Formula & Space group & Case & Theory & Remark & Result \\
\hline
single H trapped at an O vacancy in amorphous In–Zn–O with an In:Zn cation ratio of 5:1 & - & q = -1, d(H–In) = 1.82 Å, 1.97 Å, d$_{min}$(H···O) = 2.50 Å & r2SCAN & a learned potential made the glass; this method's wavenumbers just missed their lab check & highest harmonic wavenumber of H 1573 cm-1; Bader charge of H -0.47 e \\
a-Al$_{2}$O$_{3}$ with an OH site density of 7.2 sites/nm² & - & reaction [C5H7O2]* + Ru(tmm)(CO)3 → [C5H7O2]Ru(tmm)(CO)2* + CO (Ru(tmm)(CO)3 = tricarbonyl(trimethylenemethane)ruthenium) at a full inhibitor layer of acetylacetone (enol) (bound by Hacac + OH* → C5H7O2* + H2O; 3.6 per nm²), less one molecule per cell,, cell footprint 1.11 nm², gas pressure set to 10 Pa & transition-state theory on ωB97M-V//r2SCAN+rVV10 & not checked against measurements; an unconfirmed saddle; one patch of a glass that a learned potential made; the slab has a lower form; with estimated vibrations & Arrhenius activation energy of the reaction from the adsorbed state (250 °C) 1.74 eV; log10 of the rate constant of the reaction from the adsorbed state in s⁻¹ (250 °C) -4.8; log10 of the reverse rate constant in s⁻¹ (250 °C) 5.7; log10 of the reaction probability per collision (250 °C) -18.4 \\
Sn at the Cu(111)/α-quartz SiO$_{2}$(0001) coincidence interface with O-terminated SiO$_{2}$ & - & area per solute 0.66 nm², supercell with 4:1 surface cells, rotation angle 0°, in-plane strains in SiO$_{2}$ of 2.8% and 2.8% & r2SCAN & not checked against measurements; an idealized interface, with no sites tried inside the SiO2 & segregation energy from a substitutional site in bulk Cu (negative if bound) (most stable site) -0.54 eV \\
O(2×1)/Mo(110) with threefold-hollow adsorption at θ_O = 0.5 & - & surface Mo atom (bonded to O and 10 Mo, and to N of the adsorbate; 1.1 Å below the adsorbate-free surface's top heavy atom; one of 2 alike) beside intact adsorbed N2H4, θ = 0.89 nm⁻² & r2SCAN ΔSCF on r2SCAN+rVV10 geometries & - & core-level Mo 3d5/2 binding energy (from the Fermi level, calibrated to one measured line) 228.03 eV; core-level Mo 3d5/2 binding-energy shift (relative to the substrate's own line) 0.13 eV; initial-state part of the Mo 3d5/2 shift (relative to the substrate's own line) 0.28 eV; final-state (screening) part of the Mo 3d5/2 shift (relative to the substrate's own line) -0.15 eV \\
O interstitial defect in amorphous Ga$_{2}$O$_{3}$ & - & where at net charge 0 the defect is a peroxide dumbbell, its two O ends bound to Ga at 1.88/2.15 Å and 1.98/2.08 Å respectively & DD-PBE0 & a learned potential made the glass; not checked against measurements, and a related check on crystals missed; a single hole may be bound too weakly; one site in one model & transition level below conduction band (0/-1) 1.98 eV; transition level below conduction band (-1/-2) 2.71 eV; transition level above valence band (0/-1) 2.76 eV; transition level above valence band (-1/-2) 2.02 eV \\
CH$_{3}$O_ads on rhodium (211) & - & - & r2SCAN+rVV10//rev-vdW-DF2 & the same calculation in rev-vdW-DF2 missed its lab check; the slab's lower magnetic state isn't used & formation energy (against CH4(g), H2O(g) and H2(g)) 0.38 eV \\
CH$_{2}$NH$_{2}$(a) → CH$_{2}$NH(a) + H(a) on the Si-terminated (10$\bar{1}$2) face of NbSi$_{2}$ & - & - & rev-vdW-DF2 & this method missed its lab check & activation barrier from the adsorbed reactant 1.23 eV \\
CO$_{2}$/TiN(100), clean surface & - & undissociated, 0.86 molecules/nm² & r2SCAN+rVV10 & - & shortest bond from adsorbate O to surface Ti 2.20 Å; shortest bond from adsorbate C to surface N 1.40 Å; largest change in C-O bond length on adsorption 0.114 Å \\
Si–N bond cleavage in Si(CH$_{3}$)(OH)$_{2}$-NHSiH$_{3}$ (a cluster model of SiCN) by OH⁻ in aqueous solution & - & microsolvated by 3 extra waters, 1 mol/L etchant, associative route & ωB97M-V/SMD//B3LYP-D4 & this method missed its lab check; the change with temperature is unreliable; ωB97M-V's Si-N barriers are far below those from measured etch rates & Gibbs energy barrier at 80 °C (largest rise from the reactants or any minimum reached first) 80.5 kJ/mol; log10 of the Eyring rate per bond in s⁻¹ (80 °C, 1 mol/L of etchant) 1.0 \\
tetragonal perovskite PbTiO$_{3}$ & - & N$_\text{i}$ center & DD-RSH-CAM & a lower state may be missing; this method missed its lab check & transition level above valence band (0/-1) 2.00 eV; transition level below conduction band (0/-1) 1.88 eV; transition level above valence band (-1/-3) 2.76 eV; transition level below conduction band (-1/-3) 1.12 eV \\
Si0.5Ge0.5(100), with OH on each dimer's Si and H on its Ge, on alternate sides of the row & - & C atom (in CH3; bonded to 3 H, and to Si of the surface) of reacted InMe3 (split into C2H6In (on Ge and O) and CH3 (on Si)), coverage 0.82 per nm² & r2SCAN+rVV10 & one random arrangement of the alloy; other products may be lower & bond length C-H 1.09 Å; bond length C-Si (to the surface) 1.86 Å; height above the adsorbate-free surface's top heavy atom 0.1 Å \\
nitrogen at the coincidence-lattice interface between Mo(110) and bcc Ta(110) & - & 0.63 nm² of interface per solute atom, supercell with 9:8 surface cells, rotation angle 19.5°, in-plane strains in Ta of 1.1% and 1.1% & PBEsol & not checked against measurements; an idealized interface, with no sites tried inside the Ta; an atom of the conductor has entered the other material & segregation energy from an interstitial site in bulk Mo (negative if bound) (most stable site) -1.89 eV \\
zinc-blende BAs & - & hydrogen diffusing interstitially, path: the lowest for long-range travel, charge +1 & r2SCAN & not checked against measurements & lowest principal value of the saddle's elastic dipole less the ground state's orientation average (positive if it expands the crystal) -5.0 eV; middle principal value of the saddle's elastic dipole less the ground state's orientation average (positive if it expands the crystal) -2.7 eV; highest principal value of the saddle's elastic dipole less the ground state's orientation average (positive if it expands the crystal) -1.8 eV \\
gas-phase dissociative electron attachment e⁻ + InCl2(OMe) → InCl2⁻ + OCH3 & - & - & r2SCAN-D4//ωB97X-D3(BJ) & not checked against measurements & thermochemical threshold energy at 0 K -0.57 eV \\
the aqueous cleavage of the Si-O bond of SiH2(OH)-OSiH3 (a cluster model of hydrogen silsesquioxane) by F⁻ & - & 3 further explicit waters, etchant at 1 mol/L, associative path & r2SCAN-D4/SMD//B3LYP-D4 & this method missed its lab check & Gibbs energy of the reactant complex relative to the separated reactants (25 °C) 17.2 kJ/mol; Gibbs energy of the first transition state relative to the separated reactants (Si-F forms, 25 °C) 38.3 kJ/mol; Gibbs energy of the intermediate relative to the separated reactants (adduct, 25 °C) 19.9 kJ/mol; Gibbs energy of the product complex relative to the separated reactants (25 °C) 27.0 kJ/mol \\
diamond cubic Si & No. 227 & Ag$_\text{Si}$ center, charge state -1, S = 1, approximately C_3v symmetry & PBEsol on HSE06 geometries & the ground state is unsure & net spin on all the Ag atoms 0.28 electrons; net spin on all the Si atoms 1.72 electrons \\
an extra K atom in amorphous SrTiO3 & - & charge +1, mean over cells' lowest sites & r2SCAN & a learned potential made the glass & Bader charge of K 0.82 e; net spin moment 0 μB \\
non-crystalline In–Ga–Zn oxide with [In]:[Ga]:[Zn] = 2:1:1 & - & O atom (bonded to 2 In and 1 Ga at 1.87 to 2.21 Å), melt-quench model no. 7, without defects & LAK on r2SCAN geometries & such values missed their lab check; a learned potential made the glass & quadrupole coupling C_Q of ¹⁷O 5.60 MHz \\
bare W(110) & - & Mo atom (in Cl3Mo; bonded to 3 Cl, and to 4 W of the surface) of the adsorbed product of the step MoCl4* → MoCl3* + Cl* (earlier: MoCl5 dissociates at its bond to Cl), coverage 0.88 per nm² & r2SCAN ΔSCF on r2SCAN+rVV10 geometries & not checked against measurements; the product may have lower forms; less sure for a transition metal in a compound & core-level Mo 3d5/2 binding-energy shift (relative to Mo bonded to 6 C in gaseous hexacarbonylmolybdenum, after adding the adsorbate-free surface's work function) -2.31 eV; initial-state part of the Mo 3d5/2 shift (relative to Mo bonded to 6 C in gaseous hexacarbonylmolybdenum, after adding the adsorbate-free surface's work function) 0.80 eV; final-state (screening) part of the Mo 3d5/2 shift (relative to Mo bonded to 6 C in gaseous hexacarbonylmolybdenum, after adding the adsorbate-free surface's work function) -3.11 eV \\
hydrogen interstitial (H_i) in a-In-Ga-Zn-O with In:Ga:Zn = 1:3:2 & - & Δμ = 0 relative to ½H$_{2}$, E$_{F}$ = CBM, sample 1 with 168 atoms & r2SCAN & a learned potential made the glass; the activation energy is too high, to judge by measurements & lowest formation energy plus long-range migration barrier (charge +1) 0.42 eV \\
homogeneous gas reaction MoO$_{2}$Cl$_{2}$ + HCHO → Mo(HCOO)(OH)Cl$_{2}$ (addition route) & - & - & CCSD(T)//ωB97X-D3(BJ) & not checked against measurements & reaction enthalpy at 298 K -6.5 kJ/mol \\
a-In-Ga-O (cation ratio In:Ga = 3:1) & - & O atom (bonded to 1 In and 2 Ga; 3.73 Å from the defect) at interstitial H (charge -1; as a hydroxyl; nearest metals In at 2.6 Å, In at 2.6 Å, In at 2.7 Å, Ga at 2.8 Å and Ga at 2.9 Å) & r2SCAN & such values missed their lab check; a learned potential made the glass; it may ionize in a larger cell; metals trap two of the electrons, and in HSE06 such forms are almost never as stable as charge +1 & quadrupole coupling C_Q of ¹⁷O 5.98 MHz; field-gradient asymmetry η 0.57 \\
HfCl4 adsorbed on hydroxylated bixbyite Y2O3(111), with 3.1 bridging OH per nm² & - & coverage 0.52 per nm², reacted: split into HfCl3 (on O and Y) and Cl (on Y), 1 Hf-Cl bond opened & HSE06-D3//r2SCAN+rVV10 & not checked against measurements; other products may be lower & reactive adsorption energy from the gas (negative if exothermic) -5.77 eV \\
O⁻ + SeCl$_{2}$⁺ ion-pair channel of gas-phase SeOCl$_{2}$ under electron impact & - & - & CCSD(T)//ωB97X-D3(BJ) & not checked against measurements & thermochemical threshold energy at 0 K 11.58 eV \\